antiparallel bilayer of Sb2Te3 in AbCaB CbAcB stacking, stacking written from the bottom layer up, anion sites capitalized | r2SCAN+rVV10 (remark: not checked against measurements) | dipole potential step (upper vacuum relative to lower vacuum) 44.7 mV | interlayer electrostatic potential difference (top minus bottom, averaged over each layer's atoms) 45.0 mV | bottom-to-top interlayer electron transfer Δn -1.65 ×10¹² cm⁻²
bilayer of BiTeI (Te-Bi-I from the bottom) on BiTeI (I-Bi-Te from the bottom) in AcB CaB stacking, stacking written from the bottom layer up, anion sites capitalized | HSE06-D3(BJ) on r2SCAN+rVV10 geometries (remark: not checked against measurements) | dipole potential step (upper vacuum relative to lower vacuum) -37.0 mV
SnSSe (S-Sn-Se from the bottom) on ZrS₂ bilayer in AbC BcA stacking, bottom-up stacking notation, uppercase anions, strained into a commensurate 1×1 cell | HSE06-D3(BJ) on r2SCAN+rVV10 geometries (remark: not checked against measurements) | dipole potential step (upper vacuum relative to lower vacuum) 275.3 mV
two-layer ZrSSe on ZrSe₂ heterostructure in the AbC BaC stacking, with S-Zr-Se sequence from the bottom in the top layer, bottom-up stacking notation, uppercase anions, strained into a commensurate 1×1 cell | HSE06-D3(BJ) on r2SCAN+rVV10 geometries (remark: not checked against measurements) | dipole potential step (upper vacuum relative to lower vacuum) -92.8 mV